Relaxed structures from a DFT study of C on Si's site near the interface of nitrided SiO2 on 4H-SiC(11-20)

They can include metastable forms and reference structures, such as a clean host or a free molecule. Learned potentials proposed many of the starting structures, and made any amorphous part.

A periodic cell (C69H4N12O60Si106, charge -2), relaxed in r2SCAN:
251
Lattice="10.6618 0 0 0 10.0772 0 0.2082 1.0451 27.3764" pbc="T T T"
Si 2.65 0.157 0.601
C 2.735 2.118 0.562
Si 0.959 2.867 0.644
Si 8.028 0.388 0.733
Si 9.962 5.372 0.689
Si 6.21 7.801 0.717
C 6.317 9.675 0.699
Si 6.278 2.838 0.789
N 0.889 4.631 0.847
Si 4.601 5.272 0.785
Si 0.95 7.827 0.77
N 1.018 9.592 0.829
N 7.865 2.139 0.904
N 6.225 4.591 0.895
N 4.636 7.024 0.899
N 10.023 7.123 0.891
C 0.054 2.112 2.128
C 8.947 4.652 2.122
C 7.221 7.155 2.147
C 3.635 9.643 2.117
C 8.979 9.686 2.148
Si 0.093 0.222 2.165
Si 5.392 0.247 2.206
C 5.361 2.131 2.244
Si 3.596 2.729 2.213
Si 8.924 2.762 2.183
C 3.596 4.626 2.219
Si 1.831 5.257 2.21
Si 7.177 5.268 2.205
C 1.89 7.137 2.209
Si 3.661 7.737 2.212
Si 8.996 7.785 2.185
Si 2.736 0.201 3.714
Si 8.088 0.232 3.741
C 2.708 2.101 3.726
C 8.078 2.136 3.749
Si 0.931 2.734 3.734
C 0.949 4.628 3.746
Si 9.836 5.268 3.737
C 9.847 7.169 3.744
Si 6.314 7.784 3.741
C 0.957 9.67 3.712
C 6.304 9.676 3.723
Si 6.286 2.751 3.774
C 6.299 4.645 3.759
Si 4.508 5.258 3.773
C 4.534 7.158 3.76
Si 0.975 7.778 3.756
Si 0.086 0.216 5.272
Si 5.417 0.223 5.283
C 0.065 2.112 5.272
C 5.397 2.12 5.29
Si 3.612 2.731 5.292
Si 8.956 2.744 5.302
C 3.618 4.621 5.291
C 8.953 4.636 5.273
Si 1.839 5.253 5.3
Si 7.179 5.269 5.302
C 1.859 7.148 5.276
C 7.194 7.163 5.272
Si 3.637 7.779 5.297
Si 8.971 7.787 5.295
C 3.638 9.668 5.251
C 8.968 9.674 5.266
C 2.731 2.111 6.822
C 8.065 2.125 6.83
Si 0.949 2.727 6.843
Si 6.288 2.748 6.839
C 0.951 4.614 6.823
C 6.289 4.638 6.829
Si 4.508 5.261 6.84
Si 9.845 5.266 6.832
C 4.526 7.155 6.821
C 9.853 7.159 6.819
Si 0.976 7.778 6.829
Si 6.3 7.79 6.823
C 0.97 9.664 6.773
C 6.315 9.677 6.803
Si 2.745 10.289 6.821
Si 8.09 10.306 6.831
C 1.863 7.111 8.338
C 7.189 7.17 8.349
C 3.677 9.675 8.334
C 5.399 2.128 8.36
C 10.719 2.097 8.363
Si 3.611 2.734 8.385
Si 8.959 2.743 8.387
C 3.621 4.623 8.367
C 8.951 4.636 8.361
Si 1.833 5.229 8.382
Si 7.18 5.279 8.372
Si 3.626 7.788 8.364
Si 8.971 7.796 8.373
C 8.974 9.678 8.352
Si 0.111 10.27 8.38
Si 5.435 10.309 8.359
C 1.045 9.631 9.752
C 2.72 2.107 9.915
C 8.06 2.145 9.925
Si 6.283 2.763 9.904
C 0.927 4.564 9.924
C 6.285 4.66 9.904
Si 4.506 5.285 9.903
Si 9.841 5.269 9.913
C 4.528 7.182 9.902
C 9.864 7.162 9.89
Si 0.977 7.845 9.863
Si 6.31 7.818 9.895
C 6.339 9.7 9.897
Si 2.703 10.277 9.875
Si 8.154 10.326 9.943
Si 0.9 2.603 9.982
C 5.381 2.164 11.427
Si 3.582 2.769 11.448
C 3.614 4.667 11.432
Si 1.82 5.274 11.422
Si 7.164 5.318 11.443
C 1.843 7.181 11.394
C 7.207 7.226 11.423
Si 3.618 7.821 11.437
Si 9.017 7.872 11.425
C 3.614 9.709 11.428
Si 5.408 10.333 11.416
Si 8.907 2.748 11.514
C 8.926 4.65 11.454
C 9.069 9.766 11.507
C 10.615 1.949 11.601
C 10.308 0.481 12.148
Si 0.956 7.872 12.912
Si 2.61 10.369 12.919
C 2.634 2.18 13.024
Si 6.238 2.798 12.989
C 0.913 4.653 12.974
C 6.253 4.694 13.015
Si 4.469 5.322 12.989
Si 9.835 5.322 12.955
C 4.547 7.202 13.009
C 9.876 7.203 12.969
Si 6.318 7.848 12.973
C 6.296 9.733 12.961
C 0.812 9.782 12.98
Si 8.155 10.352 13.023
C 7.99 2.169 13.081
Si 0.846 2.747 13.062
N 1.975 7.17 14.206
N 5.189 2.18 14.257
N 3.467 4.668 14.309
N 7.302 7.168 14.284
Si 5.288 10.484 14.327
Si 3.608 2.905 14.441
Si 1.856 5.43 14.384
Si 3.548 7.875 14.439
N 8.943 9.589 14.433
C 3.568 9.732 14.422
N 10.591 2.119 14.462
C 8.979 4.718 14.549
Si 7.225 5.419 14.454
Si 8.915 7.855 14.454
Si 10.519 10.403 14.484
Si 8.982 2.821 14.563
H 3.057 10.084 15.328
O 6.228 10.132 15.593
O 0.911 5.218 15.727
H 8.363 2.356 15.828
O 6.439 4.959 15.805
O 9.613 7.14 15.777
Si 9.966 5.538 15.901
O 4.129 7.39 15.897
O 3.115 2.556 15.986
O 0.394 9.956 16.063
O 4.119 4.718 17.134
Si 5.704 5.084 17.209
Si 6.336 10.039 17.158
Si 3.303 3.349 17.39
O 9.54 5.064 17.407
Si 4.59 7.631 17.414
O 7.715 9.348 17.582
O 5.093 9.146 17.675
Si 0.487 10.003 17.667
O 6.392 1.431 17.792
O 5.793 6.599 17.759
O 1.876 3.598 18.087
O 0.346 1.459 18.163
O 6.369 4.038 18.25
O 1.908 9.467 18.263
O 4.19 2.533 18.497
O 3.387 7.362 18.469
O 10.044 9.166 18.551
Si 5.797 2.598 18.7
Si 0.925 2.678 19.014
Si 9.868 5.042 18.976
Si 8.495 9.302 18.981
O 0.423 6.071 19.316
Si 2.702 8.545 19.323
O 10.318 3.569 19.475
O 7.874 8.049 19.801
O 8.611 5.513 19.904
O 8.238 10.611 19.924
O 3.889 9.359 20.066
O 6.275 2.364 20.219
O 1.809 2.181 20.28
O 1.763 7.942 20.508
Si 0.647 6.811 20.737
Si 8.423 6.886 20.759
Si 7.181 1.231 20.935
O 9.887 7.418 21.241
O 6.123 10.172 21.44
Si 4.54 9.799 21.465
Si 2.341 1.851 21.748
O 3.735 1.056 21.873
O 1.032 5.731 21.895
O 7.46 6.639 22.029
O 8.04 1.976 22.101
O 1.166 0.987 22.47
O 4.309 8.59 22.518
O 2.637 3.183 22.63
O 9.689 4.116 22.643
O 7.008 4.23 22.935
Si 8.327 3.28 23.025
Si 0.182 5.165 23.157
Si 6.844 5.807 23.287
O 5.304 6.312 23.544
Si 4.942 7.891 23.825
O 10.172 6.37 23.968
O 6.397 8.536 24.045
Si 1.02 10.85 24.066
Si 2.314 3.402 24.201
O 1.207 4.562 24.245
O 10.131 10.718 24.427
O 1.914 9.597 24.515
O 8.583 2.784 24.554
O 7.689 5.992 24.666
O 1.635 2.07 24.817
O 8.888 8.263 25.044
O 7.558 10.524 25.002
O 3.604 3.742 25.091
Si 9.099 6.662 25.121
O 4.007 8.225 25.113
Si 8.893 1.333 25.189
Si 7.43 8.935 25.195
Si 2.854 9.175 25.764
Si 4.053 3.982 26.629
O 9.546 6.119 26.575
O 6.904 8.393 26.612
O 3.407 10.489 26.598
O 9.174 1.312 26.769
O 5.608 3.464 26.826
H 0.431 3.606 26.778
O 4.127 5.611 26.843
O 1.894 8.36 26.777
H 5.983 11.067 27.187

A periodic cell (C69H4N12O60Si106, charge -1, net moment 1 μB), relaxed in r2SCAN:
251
Lattice="10.6618 0 0 0 10.0772 0 0.2082 1.0451 27.3764" pbc="T T T"
Si 2.647 0.162 0.601
C 2.735 2.123 0.564
Si 0.958 2.873 0.642
Si 8.027 0.393 0.733
Si 9.961 5.378 0.688
Si 6.209 7.807 0.718
C 6.316 9.68 0.702
Si 6.278 2.844 0.788
Si 4.6 5.277 0.784
Si 0.947 7.833 0.772
N 1.016 9.597 0.837
N 7.864 2.143 0.909
N 0.887 4.636 0.851
N 6.224 4.597 0.898
N 4.635 7.029 0.904
N 10.02 7.129 0.897
C 0.053 2.119 2.132
C 8.946 4.659 2.125
C 3.633 9.65 2.122
Si 0.09 0.229 2.167
Si 5.39 0.254 2.205
C 5.359 2.137 2.247
Si 3.595 2.736 2.21
Si 8.923 2.768 2.182
C 3.595 4.632 2.221
Si 1.83 5.264 2.208
Si 7.176 5.275 2.204
C 1.887 7.144 2.214
C 7.218 7.162 2.152
Si 3.658 7.743 2.211
Si 8.993 7.791 2.186
C 8.976 9.692 2.154
Si 2.735 0.208 3.713
Si 8.086 0.239 3.742
C 2.707 2.108 3.728
Si 0.93 2.741 3.731
C 0.947 4.634 3.748
Si 9.835 5.274 3.735
C 9.844 7.175 3.749
Si 6.312 7.79 3.739
C 0.955 9.677 3.721
C 6.302 9.682 3.727
C 8.077 2.142 3.753
Si 6.284 2.758 3.771
C 6.297 4.652 3.761
Si 4.506 5.265 3.77
C 4.531 7.165 3.764
Si 0.972 7.785 3.756
Si 0.083 0.224 5.274
Si 5.414 0.23 5.28
C 0.063 2.12 5.275
C 5.395 2.126 5.292
Si 3.611 2.739 5.286
Si 8.954 2.752 5.298
C 3.616 4.629 5.293
C 8.952 4.643 5.276
Si 1.838 5.26 5.295
Si 7.177 5.276 5.298
C 1.857 7.156 5.28
C 7.191 7.17 5.276
Si 3.635 7.786 5.294
Si 8.967 7.794 5.294
C 3.635 9.675 5.256
C 8.965 9.681 5.275
C 2.729 2.119 6.823
C 8.063 2.132 6.834
Si 0.949 2.736 6.833
Si 6.285 2.755 6.834
C 0.95 4.623 6.825
C 6.287 4.645 6.83
Si 4.506 5.268 6.835
Si 9.844 5.274 6.827
C 4.523 7.162 6.824
C 9.851 7.167 6.824
Si 0.973 7.785 6.825
Si 6.297 7.796 6.819
C 0.968 9.672 6.786
C 6.31 9.683 6.809
Si 2.744 10.298 6.817
Si 8.084 10.313 6.831
C 1.86 7.124 8.342
C 3.668 9.681 8.341
C 5.396 2.135 8.362
C 10.718 2.107 8.361
Si 3.61 2.743 8.377
Si 8.956 2.753 8.379
C 3.619 4.632 8.367
C 8.949 4.645 8.363
Si 1.834 5.241 8.374
Si 7.177 5.285 8.367
C 7.186 7.176 8.351
Si 3.626 7.793 8.361
Si 8.966 7.8 8.369
C 8.97 9.684 8.365
Si 0.105 10.281 8.377
Si 5.43 10.315 8.356
C 1.029 9.641 9.779
C 2.717 2.116 9.914
C 8.055 2.152 9.923
Si 6.277 2.771 9.899
C 0.927 4.581 9.921
C 6.283 4.665 9.905
Si 4.505 5.289 9.899
Si 9.836 5.274 9.911
C 4.526 7.187 9.905
C 9.858 7.173 9.896
Si 0.975 7.841 9.861
Si 6.308 7.818 9.891
C 6.335 9.703 9.903
Si 2.703 10.287 9.875
Si 8.142 10.341 9.937
Si 0.911 2.638 9.952
C 5.379 2.165 11.427
Si 3.582 2.776 11.445
C 3.614 4.67 11.432
Si 1.821 5.274 11.421
Si 7.166 5.313 11.44
C 1.842 7.184 11.395
C 7.209 7.228 11.424
Si 3.619 7.818 11.435
Si 9.018 7.868 11.43
C 3.606 9.709 11.433
Si 5.396 10.338 11.406
C 10.642 1.947 11.549
Si 8.91 2.736 11.498
C 8.93 4.64 11.456
C 9.093 9.8 11.53
C 10.481 10.476 11.866
Si 0.954 7.859 12.909
Si 2.62 10.377 12.924
C 2.639 2.18 13.025
Si 0.853 2.727 13.04
Si 6.233 2.798 12.986
C 0.91 4.639 12.971
C 6.257 4.692 13.015
Si 4.469 5.318 12.988
Si 9.834 5.31 12.957
C 4.544 7.198 13.01
C 9.876 7.198 12.969
Si 6.313 7.828 12.972
C 6.278 9.72 12.956
C 0.796 9.8 12.96
Si 8.065 10.333 13.04
C 7.992 2.155 13.078
N 1.971 7.169 14.202
N 5.189 2.175 14.257
N 3.467 4.667 14.306
N 7.307 7.169 14.284
Si 5.282 10.484 14.341
N 10.561 2.061 14.404
Si 3.608 2.908 14.45
Si 1.855 5.422 14.384
Si 3.548 7.865 14.444
Si 8.92 7.852 14.447
N 8.97 9.611 14.401
C 3.563 9.726 14.424
Si 7.226 5.413 14.461
Si 8.971 2.807 14.563
C 8.981 4.707 14.552
Si 10.56 10.374 14.57
H 3.063 10.078 15.337
O 6.241 10.118 15.585
O 0.909 5.213 15.723
H 8.371 2.332 15.831
O 6.44 4.954 15.806
O 9.618 7.144 15.767
Si 9.966 5.537 15.91
O 4.127 7.381 15.895
O 3.109 2.553 15.985
O 0.43 9.918 16.088
O 4.12 4.71 17.126
Si 5.705 5.076 17.216
Si 6.339 10.032 17.159
Si 3.302 3.344 17.397
O 9.536 5.072 17.407
Si 4.59 7.623 17.416
O 7.721 9.345 17.581
O 5.09 9.141 17.659
Si 0.503 9.99 17.713
O 6.386 1.431 17.773
O 5.796 6.594 17.752
O 0.353 1.456 18.149
O 1.871 3.593 18.082
O 6.37 4.028 18.249
O 1.923 9.462 18.292
O 4.189 2.525 18.496
O 3.384 7.349 18.462
O 10.043 9.156 18.557
Si 5.797 2.588 18.702
Si 0.922 2.677 19.017
Si 9.862 5.041 18.983
Si 8.49 9.295 18.991
O 0.421 6.064 19.317
Si 2.718 8.524 19.346
O 10.306 3.56 19.46
O 7.868 8.04 19.8
O 8.604 5.51 19.904
O 8.237 10.607 19.924
O 3.919 9.323 20.072
O 6.274 2.348 20.216
O 1.8 2.176 20.28
O 1.769 7.925 20.518
Si 0.645 6.8 20.745
Si 8.418 6.88 20.767
Si 7.184 1.224 20.946
O 9.885 7.415 21.237
Si 4.549 9.788 21.476
O 6.132 10.163 21.451
Si 2.341 1.845 21.749
O 3.736 1.05 21.848
O 1.027 5.718 21.896
O 7.456 6.635 22.034
O 8.043 1.975 22.103
O 1.17 0.978 22.472
O 4.306 8.591 22.536
O 2.642 3.175 22.629
O 9.686 4.112 22.644
O 7.005 4.226 22.938
Si 8.325 3.278 23.032
Si 0.181 5.156 23.163
Si 6.84 5.803 23.294
O 5.302 6.309 23.553
Si 4.943 7.887 23.839
O 10.173 6.365 23.97
O 6.399 8.532 24.052
Si 1.023 10.845 24.069
Si 2.317 3.397 24.2
O 1.209 4.554 24.246
O 10.134 10.718 24.431
O 1.917 9.592 24.518
O 8.583 2.783 24.559
O 7.689 5.988 24.671
O 1.642 2.064 24.819
O 8.891 8.26 25.047
O 7.561 10.522 25.009
O 3.607 3.742 25.091
Si 9.1 6.66 25.122
O 4.01 8.222 25.129
Si 8.896 1.331 25.193
Si 7.434 8.934 25.199
Si 2.855 9.174 25.769
Si 4.054 3.986 26.627
O 9.546 6.12 26.579
O 6.91 8.393 26.619
O 3.405 10.49 26.605
O 9.176 1.314 26.775
O 5.607 3.467 26.83
H 0.428 3.61 26.779
O 4.126 5.615 26.845
O 1.893 8.363 26.785
H 5.983 11.073 27.19

A periodic cell (C69H4N12O60Si106), relaxed in r2SCAN:
251
Lattice="10.6618 0 0 0 10.0772 0 0.2082 1.0451 27.3764" pbc="T T T"
Si 2.634 0.173 0.607
C 2.723 2.134 0.567
Si 0.947 2.884 0.643
Si 8.016 0.406 0.731
Si 9.948 5.39 0.684
Si 6.195 7.82 0.716
C 6.302 9.694 0.709
Si 6.265 2.857 0.787
Si 4.585 5.29 0.782
Si 0.935 7.845 0.781
N 7.852 2.156 0.915
N 0.874 4.647 0.859
N 6.209 4.61 0.902
N 4.621 7.042 0.914
N 10.008 7.14 0.904
N 1.004 9.608 0.865
C 0.041 2.132 2.142
C 8.932 4.672 2.128
C 3.617 9.664 2.139
Si 0.074 0.243 2.185
Si 5.375 0.268 2.208
Si 3.581 2.749 2.208
Si 8.91 2.782 2.182
C 3.58 4.646 2.226
Si 1.817 5.277 2.211
Si 7.162 5.289 2.203
C 1.872 7.158 2.232
C 7.203 7.176 2.158
Si 3.644 7.757 2.217
Si 8.978 7.803 2.187
C 8.961 9.705 2.164
C 5.346 2.151 2.251
Si 2.718 0.224 3.724
Si 8.069 0.253 3.742
C 2.693 2.123 3.735
Si 0.917 2.757 3.731
Si 9.82 5.288 3.732
Si 6.296 7.804 3.74
C 6.285 9.696 3.738
C 8.063 2.156 3.757
Si 6.27 2.772 3.769
C 0.933 4.65 3.757
C 6.283 4.666 3.765
Si 4.492 5.28 3.769
C 4.515 7.181 3.775
C 9.828 7.189 3.757
Si 0.955 7.799 3.768
C 0.936 9.692 3.761
Si 0.059 0.245 5.31
Si 5.391 0.245 5.283
C 0.05 2.139 5.286
C 5.38 2.14 5.295
Si 3.599 2.756 5.283
Si 8.938 2.766 5.296
C 3.603 4.647 5.298
C 8.938 4.656 5.279
Si 1.826 5.279 5.295
Si 7.163 5.288 5.296
C 1.84 7.178 5.303
C 7.173 7.183 5.284
Si 3.618 7.803 5.302
Si 8.948 7.805 5.293
C 3.61 9.692 5.28
C 8.943 9.694 5.288
C 2.717 2.139 6.83
C 8.047 2.142 6.834
Si 0.941 2.763 6.827
Si 6.27 2.766 6.83
C 0.944 4.653 6.835
C 6.273 4.655 6.832
Si 4.495 5.284 6.834
Si 9.832 5.286 6.821
C 4.5 7.181 6.84
C 9.838 7.179 6.827
Si 0.951 7.803 6.84
Si 6.278 7.805 6.822
C 6.27 9.693 6.826
Si 2.722 10.323 6.835
Si 8.051 10.324 6.828
C 0.948 9.691 6.871
C 7.177 7.179 8.349
C 5.382 2.144 8.363
C 10.711 2.136 8.36
Si 3.605 2.764 8.372
Si 8.939 2.765 8.369
C 3.607 4.656 8.371
C 8.942 4.652 8.36
Si 1.825 5.278 8.381
Si 7.169 5.287 8.362
C 1.831 7.194 8.383
Si 3.614 7.805 8.381
Si 8.952 7.798 8.36
C 3.592 9.694 8.391
C 8.946 9.686 8.359
Si 5.392 10.327 8.371
Si 10.707 10.327 8.422
C 2.719 2.139 9.918
C 8.048 2.139 9.906
Si 0.928 2.702 9.917
Si 6.275 2.769 9.893
C 0.934 4.61 9.912
C 6.285 4.659 9.901
Si 4.51 5.288 9.9
Si 9.832 5.265 9.903
C 4.528 7.184 9.908
C 9.847 7.163 9.89
Si 0.941 7.827 9.926
Si 6.307 7.807 9.89
C 6.319 9.694 9.895
Si 8.112 10.33 9.91
Si 2.694 10.327 9.95
C 0.854 9.752 10.086
C 10.707 1.929 11.435
C 5.392 2.152 11.421
C 8.949 4.609 11.444
C 3.63 4.662 11.433
Si 1.838 5.257 11.424
Si 7.179 5.286 11.436
C 1.861 7.164 11.405
C 7.217 7.203 11.415
Si 3.642 7.8 11.445
Si 9.016 7.831 11.424
C 3.632 9.697 11.448
C 9.142 9.761 11.438
Si 5.419 10.328 11.407
C 10.708 10.312 11.449
Si 8.94 2.697 11.462
Si 3.603 2.772 11.453
Si 0.987 7.811 12.924
C 0.881 9.736 12.893
C 6.334 9.698 12.929
Si 2.678 10.348 12.948
C 2.676 2.15 13.025
C 8.028 2.129 13.045
Si 0.889 2.671 12.984
Si 6.261 2.775 12.977
C 0.93 4.595 12.955
C 6.279 4.667 13.009
Si 4.492 5.297 12.992
Si 9.854 5.273 12.95
C 4.567 7.179 13.01
C 9.9 7.163 12.952
Si 6.339 7.803 12.97
Si 8.127 10.31 12.992
N 5.226 2.145 14.248
N 2.001 7.125 14.206
N 10.58 2.005 14.32
N 3.494 4.635 14.301
N 7.335 7.14 14.273
N 9.02 9.576 14.345
Si 5.343 10.457 14.338
Si 1.878 5.375 14.385
Si 8.948 7.815 14.432
C 3.619 9.694 14.435
Si 9.001 2.77 14.538
Si 3.643 2.879 14.459
C 9.007 4.671 14.542
Si 7.251 5.382 14.46
Si 3.579 7.831 14.459
Si 10.604 10.331 14.504
H 3.14 10.056 15.355
O 6.308 10.085 15.567
O 0.927 5.166 15.713
O 9.651 7.113 15.746
H 8.422 2.274 15.806
O 6.463 4.925 15.796
Si 9.987 5.503 15.91
O 4.16 7.341 15.897
O 3.143 2.527 15.987
O 0.488 9.883 16.012
O 4.154 4.686 17.117
Si 6.377 10.011 17.149
Si 5.738 5.051 17.216
Si 3.335 3.324 17.405
O 9.546 5.05 17.4
Si 4.629 7.596 17.42
O 5.123 9.121 17.633
O 7.759 9.331 17.566
O 6.409 1.416 17.741
O 5.84 6.571 17.741
Si 0.549 9.961 17.654
O 0.418 1.434 18.071
O 1.903 3.579 18.081
O 6.407 4.002 18.24
O 1.961 9.414 18.23
O 4.222 2.503 18.497
O 3.428 7.32 18.465
O 10.081 9.148 18.505
Si 5.832 2.563 18.695
Si 0.946 2.642 18.991
Si 9.874 5.002 18.982
Si 8.533 9.272 18.976
O 0.438 6.018 19.316
Si 2.739 8.501 19.326
O 10.313 3.508 19.421
O 7.909 8.006 19.761
O 8.619 5.471 19.903
O 8.274 10.572 19.924
O 3.928 9.313 20.057
O 6.317 2.317 20.2
O 1.8 2.13 20.264
O 1.775 7.907 20.484
Si 0.661 6.775 20.735
Si 8.434 6.853 20.753
Si 7.215 1.193 20.943
O 9.9 7.389 21.222
O 6.147 10.14 21.435
Si 4.56 9.778 21.465
Si 2.346 1.824 21.741
O 3.749 1.043 21.832
O 1.044 5.709 21.899
O 7.46 6.628 22.015
O 8.059 1.957 22.102
O 1.18 0.957 22.471
O 4.306 8.589 22.532
O 2.637 3.16 22.617
O 9.69 4.11 22.635
O 7.01 4.219 22.924
Si 8.33 3.272 23.022
Si 0.185 5.151 23.16
Si 6.843 5.797 23.279
O 5.307 6.309 23.546
Si 4.942 7.885 23.837
O 10.18 6.362 23.971
O 6.396 8.534 24.056
Si 1.025 10.837 24.069
Si 2.318 3.387 24.189
O 1.207 4.542 24.245
O 10.136 10.717 24.439
O 1.909 9.582 24.531
O 8.584 2.784 24.554
O 7.692 5.983 24.657
O 1.651 2.054 24.816
O 7.561 10.524 25.018
O 3.603 3.743 25.087
Si 9.098 6.658 25.113
O 4.011 8.224 25.134
O 8.887 8.258 25.05
Si 8.895 1.335 25.192
Si 7.432 8.935 25.2
Si 2.854 9.172 25.776
Si 4.042 3.995 26.62
O 9.536 6.125 26.58
O 6.904 8.402 26.626
O 3.393 10.492 26.622
O 9.168 1.326 26.78
O 5.596 3.477 26.834
H 0.409 3.619 26.786
O 4.111 5.623 26.848
O 1.892 8.37 26.805
H 5.97 11.086 27.195
